Q: What does r²SCAN give for an O atom (bonded to 2 In and 1 Ga; 3.83 Å from the defect) at an O vacancy holding one H (charge +1; as H on metal; the missing O was bonded to 1 In and 2 Ga; nearest metals Ga at 1.9 Å, In at 2.3 Å, Ga at 2.8 Å, In at 3.5 Å and In at 3.6 Å) in amorphous InGaO_x (In/Ga = 1/1) (remark: such values missed their lab check; a learned potential made the glass)?
A: The ¹⁷O C_Q is 4.87 MHz and the electric field gradient asymmetry parameter is 0.39.

Q: What does rev-vdW-DF2 give for SiH2OC(CF3)(CHC(CF3)(O)) adsorbed on the Rh(100) surface (remark: some starts fell apart, so it may be short-lived)?
A: The net QTAIM charge on the adsorbate is -0.43 e, the Δφ on adsorption at 1.82 nm² per adsorbate is 0.16 eV and the ω_max of the adsorbate (harmonic) is 3084 cm⁻¹.

Q: What does HISS give for interstitial H in amorphous In-Hf oxide (In:Hf = 5:1) (remark: a learned potential made the glass; leaves out levels buried in the valence band)?
A: The site-to-site standard deviation of the filled Kohn-Sham H level, q = -1 is 0.19 eV.

Task: estimate the r2SCAN+rVV10//rev-vdW-DF2 result for Ni(dmap)2 adsorbed on Ni/Si-terminated NiSi(111) precovered with 7.8 Ni per nm² (1.54 nm² cell, dmap: 1-dimethylamino-2-propoxide) (remark: the same calculation in rev-vdW-DF2 missed its lab check on clean surfaces).
Answer: E_ads (negative if bound) -3.63 eV

Task: estimate the ωB97M-V//r2SCAN+rVV10 with a CCSD(T) cluster correction result for the etch step (*O)3SiF + HF(g) → (*O)2SiF2 + *OH (HF breaking the Si-O back bond) on amorphous SiO2 with an OH coverage of 4.1 nm⁻² (Si site with initial d(Si–F) = 1.58 Å and d(Si–O) = 1.60, 1.61, 1.63 Å, 1.45 nm² supercell) (remark: r2SCAN+rVV10 missed its lab check on barriers; one patch of a glass that a learned potential made; one site of one small amorphous model; the reference surface relaxed to a lower form; the surface is metastable, as it has a lower form).
Answer: activation energy Ea, referenced to the adsorbed state 1.50 eV

Task: estimate the LAK on r2SCAN geometries result for an O atom (bonded to 4 Zn; 3.07 Å from the defect) at interstitial H (charge +1; as a hydroxyl; nearest metals Zn at 2.4 Å, Zn at 2.6 Å, Zn at 2.6 Å, Zn at 2.8 Å and Zn at 2.9 Å) in amorphous InZnO_x (In/Zn = 1/5) (remark: such values missed their lab check; a learned potential made the glass; includes a lasting rearrangement of the glass).
Answer: ¹⁷O C_Q -1.51 MHz

Task: estimate the HSE06 on r2SCAN geometries result for Se-substituted InSb (F-43m, 6.25% Se occupancy on the Sb site, 9.0×10²⁰ cm⁻³) (neutral dopant repeated periodically, cell clamped at the dopant-free r2SCAN+rVV10 lattice, SO coupling ignored) (remark: not checked against measurements; the sampled k-points may miss some valleys).
Answer: EF − EC (undoped host with the same number of electrons in jellium) 1.131 eV

Task: estimate the r²SCAN result for zirconium nitride [Fm-3m, #225] (compressed along the [111] axis, cell otherwise free to relax).
Answer: deformation energy (12% compressive strain) 196.6 meV per atom, deformation energy (14% compressive strain) 268.7 meV per atom, deformation energy (16% compressive strain) 350.9 meV per atom, deformation energy (18% compressive strain) 441.1 meV per atom, deformation energy (20% compressive strain) 536.1 meV per atom and deformation energy (22% compressive strain) 632.2 meV per atom

Q: What does LAK on r2SCAN+rVV10 geometries give for 2H-WSe2 (P63/mmc) substitutionally doped with molybdenum to 6.7×10²⁰ cm⁻³ (4.17% of the tungsten sites) (layered bulk crystal, periodic neutral dopants, pristine r2SCAN+rVV10 cell, no SOC) (remark: not checked against measurements)?
A: The conduction valley energy at k = K + 0.25(H − K) relative to the CBM in the undoped host is 0.262 eV, the Δ energy of the conduction valley 0.25 of the way from K to H above the CBM, doped vs. undoped is 0.003 eV, the energy separation of the K valence valley below the VBM in the pristine host is 0.222 eV and the change on doping of the energy by which the K valence valley sits below EV is 0.001 eV.

Q: What does LAK on r2SCAN geometries give for an O atom (bonded to 3 In and 1 Zn; 2.33 Å from the defect) at an O vacancy holding one H (charge -1; as H on metal; the missing O was bonded to 3 In; nearest metals In at 1.7 Å, In at 1.8 Å, In at 2.2 Å, Zn at 3.1 Å and In at 3.2 Å) in a-InGaZnO4 (remark: such values missed their lab check; a learned potential made the glass; it may ionize in a larger cell; metals trap two of the electrons, and in HSE06 such forms are almost never as stable as charge +1)?
A: The ¹⁷O C_Q is -2.30 MHz.

Q: What does r²SCAN give for ZnTe (F-43m) with Ga on 1.56% of the Zn sites (2.8×10²⁰ cm⁻³) (periodic array of neutral dopants, at the undoped r2SCAN+rVV10 lattice, no spin-orbit coupling) (remark: not checked against measurements; its carriers are neither clearly free nor bound)?
A: The conduction band velocity normalized to the undoped band's at the level one electron per dopant would reach (corrected for the dopant array's band folding) is 0.99, the retained spectral weight (unfolded conduction band, at the level for 1 electron/dopant) is 92 %, the Ga character of the CB (at EF for 1 e⁻ per dopant) is 0.5 % and the host CB weight on the substitution site before doping (at EF for one electron per dopant) is 0.8 %.

Q: What does HSE06 on r2SCAN geometries give for an O atom (bonded to 2 In and 1 Ga; 3.91 Å from the defect) at interstitial H (charge +1; as a hydroxyl; nearest metals Ga at 2.2 Å, Ga at 2.4 Å, Ga at 2.5 Å, In at 2.9 Å and Ga at 3.3 Å) in amorphous InGaO_x (In/Ga = 1/2) (remark: such values missed their lab check; a learned potential made the glass)?
A: The ¹⁷O C_Q is 4.21 MHz.

Task: estimate the RPBE//rev-vdW-DF2 result for the reaction Al(C2H5)3* → Al(C2H5)2* + C2H5* on Al-terminated RuAl(100) precovered with 7.4 CO per nm² (supercell area of 1.07 nm²) (remark: the barrier may be too high, as the path starts above the reactants' lowest state; the surface itself rearranges; the layer rearranges into a higher form than its reference, and a lower one may exist; any barrier to entering the layer is left out; an earlier saddle may be higher).
Answer: transition-state energy relative to the gas-phase reactant 2.57 eV

Task: estimate the r²SCAN result for Au migration by the vacancy mechanism in NbN [P-6m2] (on Nb's site, paired with a vacancy of Nb) (remark: this method missed its lab check).
Answer: diffusion activation energy at constant vacancy concentration 2.21 eV

Task: estimate the rev-vdW-DF2 result for CH3OH(a) → CH3(a) + OH(a) on fluorine-precovered molybdenum (321) at 10.8 F nm⁻² (supercell area of 1.11 nm²) (remark: not checked against measurements).
Answer: reaction energy at infinite separation of the adsorbed species -0.94 eV

Task: estimate the RPBE ΔSCF on r2SCAN+rVV10 geometries result for a surface Ir atom (bonded to 9 Ir, and to C and Co of the adsorbate; 0.1 Å above the adsorbate-free surface's top heavy atom) beside the adsorbed product of the step CCTBA → CO* + C11H10Co2O5* (CCTBA dissociates at its Co-C bond) on bare Ir(111) (coverage 0.98 per nm²) (remark: its lab check passed, but had no case like this; the product may have lower forms).
Answer: BE(Ir 4f7/2) relative to the Fermi edge with single-line experimental calibration 60.40 eV and ΔBE(Ir 4f7/2) vs. the substrate peak -0.40 eV